Computed values

Compound	Space group	Case	Theory	Remark	Result
Ag6AlIn3	Cm	-	DFT (PBEsol)	doubtful	mean density of states in a window of roughly ±0.2 eV centred on E_F 0.307 states/eV per atom
Cu2ZnGaTe4	I-4	-0.5% uniaxial strain along [100]	DFT (r2SCAN)	-	mean density of states in a window of roughly ±0.2 eV centred on E_F 0.438 states/eV per atom; ΔE vs. the undeformed cell 0.130 meV/atom; σ (uniaxial, tension positive) -0.313 GPa
WRu8	I4/mmm	[001], [110] shear strain component = +1.5%	r²SCAN+D3(BJ)+SOC	-	mean density of states in a window of roughly ±0.2 eV centred on E_F 1.040 states/eV per atom
V6SnSi	Pm-3	-	MS-PBEl	doubtful: the cells may be in different spin or electronic states, so their differences needn't come from the stated change	mean density of states in a window of roughly ±0.2 eV centred on E_F 1.501 states/eV per atom